DFT results

Calculations on Mo2NbTa3 (space group I4/mmm) (+1% biaxial strain in (001), no Poisson relaxation) with SG4 yield a density of states within about 0.4 eV of the Fermi level of 1.006 states/eV per atom, an energy relative to the unstrained cell of 4.667 meV/atom and a mean in-plane stress, positive in tension of 4.862 GPa.
With r²SCAN+rVV10, we obtain for ReTa4Te10 (space group Cm) (+2% isotropic strain within the (001) plane) a density of states within about 0.4 eV of the Fermi level of 0.478 states/eV per atom, an energy relative to the unstrained cell of 5.458 meV/atom and a mean in-plane stress, positive in tension of 1.596 GPa.
Calculations on molybdenum dioxide (space group Pa-3) (cell parameters taken from RuO2) with DFT (r2SCAN) yield a density of states within about 0.4 eV of the Fermi level of 0.224 states/eV per atom, a spin polarisation near the Fermi level of 78.49 %, a shear modulus (Hill average) of 132.1 GPa, a Young's modulus (Hill average) of 358.2 GPa, an elastic constant C11 of 557.1 GPa and an elastic constant C12 of 344.5 GPa.
With HISS, we obtain for SrEuPd2As2 (space group Imm2) a density of states within about 0.4 eV of the Fermi level of 0.441 states/eV per atom, a spin polarisation near the Fermi level of 21.15 % and a largest spin moment on one atom of 6.892 μB.
With mBEEF, we obtain for Ge2LaMnPt (space group I-4m2) (-2% isotropic strain within the (001) plane) a density of states within about 0.4 eV of the Fermi level of 0.417 states/eV per atom and a largest spin moment on one atom of 3.866 μB.
With DFT-PBEsol, we obtain for BiFeO4 (space group I4_1md) (remark: doubtful: two programs disagree under PBEsol) a density of states within about 0.4 eV of the Fermi level of 0.244 states/eV per atom and a spin polarisation near the Fermi level of -41.81 %.
Calculations on Ir2O8RuW (space group Cmm2) (+1% [100] uniaxial strain) with DFT (r2SCAN) yield a density of states within about 0.4 eV of the Fermi level of 0.440 states/eV per atom.
With DFT-PBEsol, we obtain for Al10TaTi (space group R-3) (-1% isotropic strain within the (11-20) plane) a density of states within about 0.4 eV of the Fermi level of 0.444 states/eV per atom, an energy relative to the unstrained cell of 2.423 meV/atom and a mean in-plane stress, positive in tension of -2.433 GPa.
With r²SCAN+D3(BJ), we obtain for Hf5Se9Te (space group P3m1) a density of states within about 0.4 eV of the Fermi level of 0.150 states/eV per atom.
With DFT-PBEsol, we obtain for Ag2InSeS2 (space group Cc) (+3% biaxial strain in the (001) plane, other dimensions held) (remark: doubtful: the average over energy may be far from the value at the Fermi level itself, and can even change the other way) a density of states within about 0.4 eV of the Fermi level of 0.488 states/eV per atom.
With DFT-PBEsol, we obtain for CGe5Si8 (space group R3m) (-1% isotropic strain within the (0001) plane) a density of states within about 0.4 eV of the Fermi level of 0.095 states/eV per atom, an energy relative to the unstrained cell of 2.519 meV/atom and a mean in-plane stress, positive in tension of -1.998 GPa.
With LAK, we obtain for O4PdTc (space group P2_1/c) a density of states within about 0.4 eV of the Fermi level of 0.473 states/eV per atom.
Calculations on O8SbTi3Zn2 (space group R-3m) (+2% biaxial strain in (10-10), no Poisson relaxation) with GAM yield a density of states within about 0.4 eV of the Fermi level of 0.413 states/eV per atom.
With SOGGA, we obtain for AgCuIn6Pd8 (space group I4/mmm) a density of states within about 0.4 eV of the Fermi level of 0.361 states/eV per atom.
With r²SCAN+rVV10, we obtain for HfTe8VZr2 (space group P2/m) a density of states within about 0.4 eV of the Fermi level of 0.361 states/eV per atom, a spin polarisation near the Fermi level of 39.37 % and a largest spin moment on one atom of 1.884 μB.
Calculations on Rb2MnFeC6N6 (space group Fm-3m) (+0.5% uniaxial strain along [111]) with DFT (r2SCAN) yield a density of states within about 0.4 eV of the Fermi level of 0.258 states/eV per atom, a spin polarisation near the Fermi level of -99.98 %, a largest spin moment on one atom of 1.006 μB, an energy relative to the unstrained cell of 0.010 meV/atom and a uniaxial stress, positive in tension of 0.036 GPa.
Calculations on Co3Pt5 (space group Cmmm) (in the ferromagnetic phase) with DFT (LDA) yield a density of states within about 0.4 eV of the Fermi level of 1.319 states/eV per atom, a spin polarisation near the Fermi level of -44.12 % and a largest spin moment on one atom of 1.889 μB.
Calculations on La4GePTe2 (space group Imma) (Imma order with 62% unlike pairs) with hybrid DFT (HSE06) yield a density of states within about 0.4 eV of the Fermi level of 0.298 states/eV per atom.
With DFT-PBEsol, we obtain for Rh2CoBi (space group I4/mmm) (spins up-up-down) a density of states within about 0.4 eV of the Fermi level of 1.014 states/eV per atom, a spin polarisation near the Fermi level of -12.70 %, a largest spin moment on one atom of 1.640 μB and an energy relative to the parallel start of 66.83 meV per Co atom.
Calculations on GePtW (space group Pnma) with HSE12s+SOC yield a density of states within about 0.4 eV of the Fermi level of 0.411 states/eV per atom.
With BEEF-vdW, we obtain for CoCuIrRh (space group P3m1) (parallel spins) a density of states within about 0.4 eV of the Fermi level of 1.000 states/eV per atom, a spin polarisation near the Fermi level of -6.90 % and a largest spin moment on one atom of 1.937 μB.
Calculations on In5Te6 (space group C2/m) with DFT-PBEsol yield a density of states within about 0.4 eV of the Fermi level of 0.302 states/eV per atom, a shear modulus (Hill average) of 21.48 GPa, a Young's modulus (Hill average) of 54.75 GPa, a Poisson's ratio (Hill average) of 0.275, a longitudinal speed of sound in a polycrystal of 3.197 km/s and a transverse speed of sound in a polycrystal of 1.782 km/s.
Calculations on Zr2SeS (space group Ama2) with DFT (r2SCAN) yield a density of states within about 0.4 eV of the Fermi level of 0.564 states/eV per atom.
Calculations on Sr3Ru2O7 (space group I4/mmm) (+2% biaxial strain in the (110) plane, other dimensions held) with DFT (r2SCAN) yield a density of states within about 0.4 eV of the Fermi level of 0.273 states/eV per atom, a spin polarisation near the Fermi level of -81.24 %, a largest spin moment on one atom of 1.269 μB and a mean in-plane stress, positive in tension of 6.364 GPa.